When Ca<sub>Al</sub> in wurtzite aluminum nitride (charge 0, spin 1/2, about Cs symmetry, nucleus: Al with 4 N at 1.87 to 1.90 Å, 4.53 Å from the atom with the most spin, mean of 2 alike) is calculated with r2SCAN on HSE06 geometries, the ²⁷Al quadrupolar coupling constant is -2.56 MHz and the ∫(ρ↑ − ρ↓) dV over the atom's Voronoi cell is 0.005 electrons. We ran PBEsol on HSE06 geometries on Al<sub>Y</sub> in bixbyite yttrium oxide (charge +1, spin 1/2, on the Y site with 6 O at a mean 2.28 Å, about C1 symmetry, nucleus: Al with 4 O at 1.82 to 1.88 Å, part of the defect, 2.89 Å from the atom with the most spin) and found that its ²⁷Al quadrupolar coupling constant is 3.20 MHz and its ∫(ρ↑ − ρ↓) dV over the atom's Voronoi cell is -0.004 electrons. We ran r2SCAN on HSE06 geometries on the O<sub>i</sub>-Ge<sub>Al</sub> complex in alpha-alumina (charge 0, spin 1/2, about C1 symmetry, nucleus: Al with 6 O at 1.82 to 2.13 Å, 1.85 Å from the atom with the most spin) (remark: this charge is never the stable one) and found that its ²⁷Al quadrupolar coupling constant is -8.75 MHz and its ∫(ρ↑ − ρ↓) dV over the atom's Voronoi cell is -0.005 electrons. When the Al<sub>Hf</sub>-Al<sub>Hf</sub> complex in m-hafnium oxide (charge -1, spin 1/2, about C1 symmetry, nucleus: Al with 6 O at 1.87 to 2.03 Å, part of the defect, 1.92 Å from the atom with the most spin) is calculated with DD-PBE0 on HSE06 geometries (remark: this charge is never the stable one), the ²⁷Al quadrupolar coupling constant is 3.55 MHz and the ∫(ρ↑ − ρ↓) dV over the atom's Voronoi cell is -0.007 electrons. When the Be<sub>C</sub>-Al<sub>C</sub> complex in C (carbon) (Fd-3m) (charge 0, spin 1/2, about Cs symmetry, nucleus: Al with 6 C at 1.87 to 2.22 Å and 1 Be at 1.94 Å, part of the defect, 1.97 Å from the atom with the most spin) is calculated with HSE06 (remark: the sign means little, as η is near 1), the ²⁷Al quadrupolar coupling constant is 10.6 MHz and the nuclear quadrupole coupling asymmetry η is 0.91. When the Si<sub>Hf</sub>-Al<sub>Hf</sub> complex in HfZrO<sub>4</sub> (HZO) (Pc) (polar orthorhombic phase, Hf and Zr in alternate (001) planes, charge 0, spin 1/2, about C1 symmetry, nucleus: Al with 6 O at 1.83 to 2.08 Å, part of the defect, 1.83 Å from the atom with the most spin) is calculated with DD-PBE0 on HSE06 geometries (remark: a lower, rearranged state exists), the ²⁷Al quadrupolar coupling constant is -7.72 MHz and the ∫(ρ↑ − ρ↓) dV over the atom's Voronoi cell is -0.009 electrons. We ran r2SCAN on HSE06 geometries on the Al<sub>Si</sub>-Al<sub>Si</sub> complex in Si<sub>2</sub>N<sub>2</sub>O (disilicon dinitride oxide) (Cmc2<sub>1</sub>) (charge +1, spin 3/2, about C1 symmetry, nucleus: Al with 1 O at 1.67 Å and 3 N at 1.79 to 1.89 Å, part of the defect, 1.88 Å from the atom with the most spin) and found that its ²⁷Al quadrupolar coupling constant is -9.79 MHz and its ∫(ρ↑ − ρ↓) dV over the atom's Voronoi cell is -0.008 electrons.